Calculated properties

At the DFT-PBE level, Sr2HfZrO6 [Amm2] (remark: doubtful) shows a reciprocal of the direction-averaged inverse hole effective mass of 1.377 m_e.
According to DFT-PBEsol, TaVO5 [P21/m] (+1% uniaxial strain along [100], other dimensions held) has a reciprocal of the direction-averaged inverse hole effective mass of 2.456 m_e, a strain energy of 0.707 meV atom⁻¹ and a σ (uniaxial, tension positive) of 2.129 GPa.
According to DFT-PBE, cubic Cs3Sb [Fm-3m] (-2% [110] uniaxial strain) (remark: doubtful) has a reciprocal of the direction-averaged inverse hole effective mass of 0.720 m_e.
At the DFT-PBEsol level, BaSr2Hf3O9 [P4/mmm] shows a reciprocal of the direction-averaged inverse hole effective mass of 1.268 m_e.